{"formula": "gaseous Ge(SH)4", "case": "name: tetrakis(sulfanyl)germane", "xc": "binary-encounter-Bethe (BEB) theory on Hartree-Fock orbitals with an ωB97M-V threshold", "remark": "not checked against measurements", "maximum of the total ionization cross section σ_ion(E) for electron collisions [Å²]": 18.3, "electron energy at which the ionization cross section peaks [eV]": 62}
{"formula": "gaseous IrH2F2", "case": "name: difluorodihydridoiridium", "xc": "binary-encounter-Bethe (BEB) theory on Hartree-Fock orbitals with an ωB97M-V threshold", "remark": "not checked against measurements; Hartree-Fock's electronic state may differ from DFT's", "maximum of the total ionization cross section σ_ion(E) for electron collisions [Å²]": 7.52, "electron energy at which the ionization cross section peaks [eV]": 100}
{"formula": "gaseous OsH", "case": "name: osmium monohydride", "xc": "binary-encounter-Bethe (BEB) theory on Hartree-Fock orbitals with an ωB97M-V threshold", "remark": "not checked against measurements; Hartree-Fock's electronic state may differ from DFT's", "maximum of the total ionization cross section σ_ion(E) for electron collisions [Å²]": 6.55, "electron energy at which the ionization cross section peaks [eV]": 62}
{"formula": "gaseous InOBr", "case": "name: bromooxoindium", "xc": "binary-encounter-Bethe (BEB) theory on Hartree-Fock orbitals with an ωB97M-V threshold", "remark": "not checked against measurements", "maximum of the total ionization cross section σ_ion(E) for electron collisions [Å²]": 9.59, "electron energy at which the ionization cross section peaks [eV]": 75}
{"formula": "gaseous TiCpF", "case": "name: (cyclopentadienyl)fluorotitanium", "xc": "binary-encounter-Bethe (BEB) theory on Hartree-Fock orbitals with an ωB97M-V threshold", "remark": "not checked against measurements; Hartree-Fock's electronic state may differ from DFT's", "maximum of the total ionization cross section σ_ion(E) for electron collisions [Å²]": 14.7, "electron energy at which the ionization cross section peaks [eV]": 81}
{"formula": "gaseous In(SH)2", "case": "name: bis(sulfanyl)indium", "xc": "binary-encounter-Bethe (BEB) theory on Hartree-Fock orbitals with an ωB97M-V threshold", "remark": "not checked against measurements", "maximum of the total ionization cross section σ_ion(E) for electron collisions [Å²]": 12.2, "electron energy at which the ionization cross section peaks [eV]": 63}
{"formula": "gaseous Ga(OAc)3", "case": "name: tris(acetato)gallium", "xc": "binary-encounter-Bethe (BEB) theory on Hartree-Fock orbitals with an ωB97M-V threshold", "remark": "not checked against measurements", "maximum of the total ionization cross section σ_ion(E) for electron collisions [Å²]": 22.9, "electron energy at which the ionization cross section peaks [eV]": 92}
{"formula": "gaseous HfMeCl2", "case": "name: dichloro(methyl)hafnium", "xc": "binary-encounter-Bethe (BEB) theory on Hartree-Fock orbitals with an ωB97M-V threshold", "remark": "not checked against measurements; Hartree-Fock's electronic state may differ from DFT's", "maximum of the total ionization cross section σ_ion(E) for electron collisions [Å²]": 13.4, "electron energy at which the ionization cross section peaks [eV]": 69}